[r2SCAN+D3(BJ)] RhNbO4 (space group P2/c), (001) surface, 12.8 Å film: ionization potential = 6.09 eV
[r2SCAN+SOC] ZrTaSi (space group P4/nmm) (remark: doubtful: it includes the strain energy of another functional's geometry): formation energy = -0.76 eV/atom
[HSE06] monoclinic Mg₂O₄Zr (space group C2/m), V_Zr×, 42-atom cell, from the pure elements: formation energy = 17.68 eV
[LDA] tetragonal AsGaInSb(110) surface (space group P4mm), 10.8 Å film: work function = 4.43 eV